Crystal & Case & Method & Remark & Result \\
\hline
a free-standing (112) film of 8 cation layers cut from tetragonal (P42/nmc) ZrO2 & indexed on a 3.6 × 3.6 × 5.2 Å cell, with 1 HF taken up on each face per 37 Å² cell & r2SCAN+rVV10 & not checked against measurements; it may have no barrier to the lower form; sensitive to the arrangement of H; only metastable & absolute difference in E_vac between the top and bottom surfaces 0.00 eV; ΔIP vs. bare film (bulk VBM reference, mean of both surfaces) 2.39 eV \\
an isolated pair of neutral W atoms & lowest electronic state found, head-on collision, by centre-of-mass energy & scalar-relativistic r2SCAN & not checked against measurements; lacks spin-orbit coupling, which matters here & minimum approach distance at an energy of 1 eV 1.696 Å; minimum approach distance at an energy of 3 eV 1.650 Å; minimum approach distance at an energy of 10 eV 1.544 Å; minimum approach distance at an energy of 30 eV 1.394 Å; minimum approach distance at an energy of 100 eV 1.184 Å \\
TaBr5 + SiCl4 → TaBr4Cl + SiBrCl3 (gas-phase ligand exchange) & - & transition-state theory with Eckart tunneling on PBE0-D3(BJ)//ωB97X-D3(BJ) & not checked against measurements & common logarithm of the high-pressure limiting rate coefficient in cm³ molecule⁻¹ s⁻¹ at 100 °C -27.4; common logarithm of the high-pressure limiting rate coefficient in cm³ molecule⁻¹ s⁻¹ at 200 °C -24.8; common logarithm of the high-pressure limiting rate coefficient in cm³ molecule⁻¹ s⁻¹ at 300 °C -23.1; common logarithm of the high-pressure limiting rate coefficient in cm³ molecule⁻¹ s⁻¹ at 400 °C -21.9 \\
fluorinated wurtzite ZnO(10-10), with 11.9 F per nm² & ligand transfer F* + GeCl4 → Cl* + GeFCl3, which hands Cl to a top Zn atom (originally bonded to 4 F and 1 O), 1.34 nm² cell & RPBE//r2SCAN+rVV10 & not checked against measurements; the surface is metastable, as it has a lower form & ΔE_ads before reaction (negative if bound) 0.41 eV; ΔE (separated reactants → separated products) -0.32 eV; ΔE_rxn (separated reactants → adsorbed products, before desorption) -0.02 eV; desorption energy of the product molecule -0.30 eV \\
sulfur adsorption system on fcc copper (111) with one adsorbed atom per cell & cell cross-section parallel to the surface: 89 Å² & LAK + Boltzmann transport & the same calculation in r2SCAN missed its lab check & degree of diffuse electron scattering, 1 - p (0 when purely specular) 0.442; surface-scattering contribution to the resistivity–thickness product per surface, thick-film limit 5.19 μΩ cm nm; σ_d (diffuse scattering, per defect) 21.1 Å²; Δ(ρt)/n_d with n_d in nm⁻² (clean surface as reference) 2.48 μΩ cm nm \\
bare Mo(110) surface & reaction Mo(cht)(CO)3 → Mo(cht)(CO)3* (between the inhibitors; Mo(cht)(CO)3 = tricarbonyl(cycloheptatriene)molybdenum) at a full inhibitor layer of (dimethylamino)trimethylsilane (bound by SiMe3(NMe2) → SiC5H14N* + ½ H2; 2.0 per nm²), A = 1.54 nm², P = 10 Pa & transition-state theory on optB88-vdW//r2SCAN+rVV10 & not checked against measurements; from a constrained structure, not a true saddle; the inhibitors move aside, over an unknown barrier; the top may be a constrained point on the way into the layer; with estimated vibrations & common logarithm of the net per-site reaction rate in s⁻¹ at 150 °C, competition from other reactions ignored -0.9; common logarithm of the net per-site reaction rate in s⁻¹ at 250 °C, competition from other reactions ignored -1.5; common logarithm of the net per-site reaction rate in s⁻¹ at 350 °C, competition from other reactions ignored -1.9 \\
gas-phase reaction AlBr3(SMe2) → AlBr3 + Me2S & - & a collision-limit estimate on ωB97M(2)//PBE0-D3(BJ) & not checked against measurements & upper-bound log10 k(p→∞) at 200 °C, with k in s⁻¹ 5.0; upper-bound log10 k(p→∞) at 300 °C, with k in s⁻¹ 7.3; upper-bound log10 k(p→∞) at 400 °C, with k in s⁻¹ 8.9 \\
transition state of the gas-phase reaction CH3C(O)OH + Si(CH3)(OSiH3)3 → CH4 + Si(OSiH3)3(OC(O)(CH3)) & singlet path; second reactant: a molecular model of a methyl; surface modeled: a low-k organosilicate & ωB97X-D3(BJ) & - & r_Si–O (forming bond) 1.88 Å; Mayer bond order of the forming Si-O bond 0.72 \\